{"formula": "(100) BaPtPdIn₂ surface", "sg": "P4/nmm, no. 129", "case": "thickness t = 4.7 Å", "xc": "WC", "remark": "doubtful: it includes the strain energy of another functional's geometry", "surface energy γ [J m-2]": 0.82}
{"formula": "strontium metatantalate", "sg": "Pnma, no. 62", "case": "substitutional In on the Sr site, 1 of 4 replaced", "xc": "HSE", "remark": "doubtful: two programs disagree under PBEsol", "cell spin magnetic moment [Bohr magnetons]": 1, "largest single-site spin moment (m_max) [Bohr magnetons]": 0.327}